- hexagonal Laves phase Fe2Nb: r2SCAN average volume of niobium atoms by Bader partitioning 15.1 Å³, average volume of iron atoms by Bader partitioning 13.1 Å³